Calculated properties

formula, symmetry, system, theory, remark, γ_surf [J/m^2]
UIrSn, P-62m, "(10-10) surface, 18.9 Å film", PBEsol, -, 1.6
MgCd₂Se₃, "P3̄m1, No. 164", "(112̄0) face, 7.9 Å thick film", MS2, doubtful: it includes the strain energy of another functional's geometry, 0.6